## Mg2HgCdTe4 (R3m)
r2SCAN+rVV10 results
bulk modulus: 41 GPa

## BiHfTaO6 (Pna21)
r2SCAN, from the elastic constants results
longitudinal sound velocity v_l (polycrystalline average): 4.84 km/s
transverse elastic wave velocity v_t of the polycrystalline material: 2.82 km/s
Debye characteristic temperature from elastic data: 392 K

## monoclinic Al2FHMg2MnO19P4V3 (Pm)
r2SCAN+U results
V/N: 12 A^3/atom

## orthorhombic O2P2Sr5 (Pbcm)
r²SCAN results
calculated smallest direct gap: 1.73 eV